Within r2SCAN+D3(BJ), GaInLaY (space group #216) is found to have a D(E) averaged from about 0.2 eV below to about 0.2 eV above EF of 0.458 states/eV per atom and an avg. Fermi velocity vF of 4.950 10⁵ m/s.
Ru (space group R-3m) was studied in DFT-PBEsol, where its D(E) averaged from about 0.2 eV below to about 0.2 eV above EF equals 0.850 states/eV per atom and its avg. Fermi velocity vF equals 5.490 10⁵ m/s.
SrSi2-type BaSi2 (under biaxial strain of +2% in the (111) plane) was studied in DFT-PBEsol, where its calculated energy band gap equals 0.00 eV. Experiment gives unstrained BaSi2 (orthorhombic BaSi2 type, Pnma) a band gap of 1.3 eV (300 K, indirect).
Within DFT-HSE06, CNSi2Ta4 (space group #164) is found to have a calculated energy band gap of 0.00 eV.
Within DFT-r2SCAN, CaRhAl (space group P-62m) is found to have a phonon resistivity ρph perpendicular to c at T = 300 K of 25.64 micro-ohm cm, a c-axis electron-phonon resistivity at 300 K of 33.95 micro-ohm cm, a λ of 0.354 and an average distance an electron travels between collisions at 300 K of 7.461 nm.
Within DFT-r2SCAN, beta-Sn (under biaxial strain of +1.6% in the (100) plane) (remark: without LO-TO splitting) is found to have a highest phonon wavenumber at q = 0 (without LO–TO splitting) of 126 cm⁻¹. In experiments on unstrained Sn (β-Sn, I41/amd), the highest zone-centre phonon is 132.5 cm⁻¹ (Γ5 mode, neutron scattering).
CuNi (space group #221) (in the PdCu lattice) was studied in DFT-HSE06, where its magnetic moment per atom equals 0.39 Bohr magnetons per atom.
Within DFT-r2SCAN, BrNTh (space group #129) (biaxially strained by -1.5% in the (001) plane, cell otherwise fixed) (remark: without LO-TO splitting) is found to have a highest phonon wavenumber at q = 0 (without LO–TO splitting) of 596 cm⁻¹.
Within MACE-MPA-0 (machine-learned potential), Ba2OS (space group R-3m) is found to have a formation energy per atom of -2.25 eV atom⁻¹.
Within PET-OMat-S (machine-learned potential), HfAgNiCu (space group Pmmm) is found to have a formation energy per atom of -0.03 eV atom⁻¹.
CTa2Te2 (space group #166) (in the Ta2CSe2 lattice) was studied in r2SCAN+D3(BJ), where its mean nearest-neighbour distance equals 2.426 Å and its average distance from the Te site to its 3 nearest neighbors equals 2.754 Å.
Au2BrCs3 (space group #71) (pressurized to 3 GPa) was studied in vdW-DF3-opt2, where its volume per atom equals 37.1 Å^3/atom.